Calculated properties

Formula, Space group, System, Theory, "Refractive index at 589 nm, if that lies below the direct gap", "Birefringence at 589 nm, if that lies below the direct gap"
cubic GaP, -, "gap: HSE06, wavelength: 589, thickness: 500", "r2SCAN with independent particles and HSE06's gap, at 589 nm", 3.24, 0.000
6H hexagonal perovskite Ba₃SrTa₂O₉, -, "gap: HSE06, wavelength: 589, thickness: 500", "r2SCAN+rVV10 with independent particles and HSE06's gap, at 589 nm", 1.96, 0.068
InSn2F5, P-1, "gap: G0W0, wavelength: 589, thickness: 500", "r2SCAN with independent particles and G0W0's gap, at 589 nm", 1.82, 0.101